Simulation summary

In2Sn2S5 (indium tin sulfide) (space group P-3m1) was studied in r²SCAN+rVV10, where its computed VBM–CBM gap equals 0.00 eV.
Y2IrSe5 (yttrium iridium selenide) (space group Pbam) was studied in r²SCAN+rVV10, where its computed VBM–CBM gap equals 0.00 eV.
NiZnP2 (nickel zinc phosphide) (space group Cmcm) was studied in the RPA on the bulk modulus (on r²SCAN's orbitals), where its bulk modulus in the random-phase approximation equals 86 GPa.
MnPd4B (space group Cmmm) was studied in r²SCAN, where its magnetic moment equals 0.00 μ_B/atom.
Ba2(VO)3(PF6)F12 (space group R32) was studied in HSE, where its computed VBM–CBM gap equals 5.74 eV.
Within r²SCAN, Al4C7Si4 (space group R-3m) is found to have a G-modulus of 157 GPa and a Young's modulus E of 371 GPa.
Within r²SCAN, the Fe-Pd-Ga-Al compound FePd3GaAl3 (space group R3m) is found to have a volume per atom of 13.8 A^3/atom.
Ge3N4Zn3 (space group I212121) was studied in r²SCAN, where its magnetic moment equals 0.00 μ_B/atom.
NbVN2 (niobium vanadium nitride) (space group P63/mmc) was studied in GGA-PBEsol, where its maximum atomic magnetic moment μ_max equals 0.68 μ_B, its saturation magnetization equals 0.00 T, its absolute DOS spin polarization at EF equals 0.00 % and its min(E_non-FM) − EFM equals -13 meV per magnetic atom.
Ga2S6SiZn (space group Pna21) was studied in r²SCAN+rVV10, where its formation energy from the elements equals -0.82 eV per atom.
Al(OH)F2 (space group I41/amd) was studied in HSE, where its formation energy from the elements equals -2.84 eV per atom.
As2SeZn4 (space group P3m1) was studied in r²SCAN+rVV10, where its density equals 5.54 g cm⁻³ and its cohesive energy Ec equals 2.55 eV per atom.
Within r²SCAN, the Mn-Pd compound Mn3Pd7 (space group C2/m) is found to have a formation energy from the elements of -0.41 eV per atom.
Cs2BaSnTe4 (cesium barium tin telluride) (space group I-42m) was studied in r²SCAN+rVV10, where its density equals 5.04 g cm⁻³, its energy above the lowest-energy combination of other phases equals 29 meV atom⁻¹ and its cohesive energy Ec equals 3.32 eV per atom.
V4Mo2O13 (space group P1) was studied in r²SCAN+U (remark: not an altermagnet), where its maximum spin polarization of the current over all directions equals 0.00 %, its max. AM spin splitting equals 0.00 eV and its mean altermagnetic band splitting equals 0.000 eV.
Within r²SCAN+rVV10, VPdSb2 (vanadium palladium antimonide) (space group P-3m1) is found to have a formation energy from the elements of -0.28 eV per atom.